Compound; Symmetry; System; Theory; Remark; Result
Sc2TcAg2; No. 139; -; r2SCAN; -; "density 7.43 g/cm³; energy above competing phases 27 meV/atom; cohesive energy 4.28 eV/atom; states at Fermi level 0.61 per eV per atom"
Ac3AlN; No. 221; -; r2SCAN; -; volume 30.1 Å³ per atom
Ge3TeI2Br2; No. 5; -; r2SCAN; -; "electronic permittivity 7.56; lowest optical vibration at Γ 11 cm⁻¹; highest vibration at Γ, with the longitudinal shift 211 cm⁻¹; mean frequency of the polar vibrations 39 cm⁻¹"
K3AuPo2; No. 167; gap: own, wavelength: 589, thickness: 500; r2SCAN+rVV10 with independent particles and r2SCAN+rVV10's gap, where absorption reaches 1 per μm; by direct transitions alone, 0.39 eV above the indirect gap; photon energy at which absorption reaches 1 per μm 2.23 eV
TiTaH4; I41/amd; -; r2SCAN; -; net moment 0.00 μB per atom
MoGaB; No. 63; -; PBEsol with the coupling to phonons; -; Sommerfeld coefficient γ 2.06 mJ/(mol K²)
AcTeBr; No. 14; -; r2SCAN with independent particles and HSE06's gap; -; "electronic permittivity by independent particles 5.14; Abbe number 9.7; spread of the onset of absorption between polarisations 0.57 eV; limiting solar efficiency of a film 500 nm thick 5.2 %; absorption coefficient at 589 nm 0.00 per μm"
SrHgO2; No. 166; -; a calculation of effective masses (r2SCAN on HSE06's structure, without spin-orbit coupling); -; "mean hole mass 1.65 mₑ; density-of-states mass of the electrons 0.67 mₑ; electron mass in the lightest direction 0.37 mₑ; electron mass in the heaviest direction 0.96 mₑ; electrons' distance to the next band at their edge 3.83 eV; density-of-states mass of the holes 3.38 mₑ"
La2Ge2Br; No. 141; -; r2SCAN+rVV10; -; "density 5.83 g/cm³; cohesive energy 4.89 eV/atom; states at Fermi level 0.341 per eV per atom"
MgS3; No. 43; -; HSE06; -; calculated least direct gap 2.35 eV
Tl2SnCl4F2; No. 12; -; HSE06; -; calculated least direct gap 4.53 eV
NHF6; No. 156; -; r2SCAN+rVV10; -; net moment 0.00 μB per atom
Ca2Os2I; No. 194; -; r2SCAN+rVV10; -; energy of formation -0.56 eV per atom
Mg5Ga3; No. 193; -; r2SCAN; -; "width of the hyperbolic range of photon energy 0.00 eV; chroma C* 1; lightness L* 91; redness a* -1; yellowness b* 0.00; least plasma energy over polarisations 5.11 eV"
TaVH3; No. 129; compare: mixture; LDA; -; "volume in LDA 7.56 Å³ per atom; formation energy in LDA -0.355 eV per atom"
DyBO3; No. 19; -; r2SCAN; -; static permittivity 10.1
TiSn2O4; No. 135; -; r2SCAN+rVV10; -; volume 15.2 Å³ per atom
La2MgSi2Te2; No. 166; -; r2SCAN; -; net moment 0.00 μB per atom
CaSO4; No. 63; -; HSE06; -; calculated least direct gap 7.55 eV
BaAu2GeS4; I222; -; r2SCAN+rVV10; -; static permittivity 11.6
WSi2P4; No. 194; -; r2SCAN+rVV10; -; calculated Kane energy of the transition across the least direct gap 2.02 eV
BaTmCuFeO5; P4mm; -; derived from VASP (r2SCAN) and from harmonic phonons (PBEsol); -; harmonic heat capacity per volume at 298 K by PBEsol 2.75 MJ/(m³·K)
SrCd3Ga2; No. 191; -; r2SCAN; -; "density 6.59 g/cm³; energy above competing phases 145 meV/atom; cohesive energy 1.98 eV/atom; states at Fermi level 0.30 per eV per atom"
LaIrGe; I41md; -; r2SCAN; -; "density 9.80 g/cm³; energy above competing phases 6 meV/atom; states at Fermi level 0.39 per eV per atom"